Computed values

| compound | system | theory | remark | distance from the La atom to its nearest neighbour, F (charge 0) [Å] | displacement of the La atom from the lattice site (charge 0) [Å] | distance from the La atom to its nearest neighbour, F (charge -1) [Å] | displacement of the La atom from the lattice site (charge -1) [Å] | distance from the La atom to its nearest neighbour, F (charge -2) [Å] | displacement of the La atom from the lattice site (charge -2) [Å] |
|---|---|---|---|---|---|---|---|---|---|
| α-calcium fluoride | La dopant on a Ca site (LaCa) | DD-RSH-CAM | this charge state isn't settled | 2.43 | 0.13 | 2.39 | 0.21 | 2.39 | 0.26 |